| formula | symmetry | system | method | remark | 193 nm refractive index |
|---|---|---|---|---|---|
| As4BiLa5 | No. 139 | uniaxially strained by -3% along [110] | PBEsol | doubtful | 1.285 |